Computed values

Task: estimate the PBE result for LiBaInP2 in Pmc21.
Answer: cell volume per atom 24.2 Å³ per atom

Task: estimate the HSE06 result for SrZrF6 in Fm-3m.
Answer: calculated E_g^dir 9.34 eV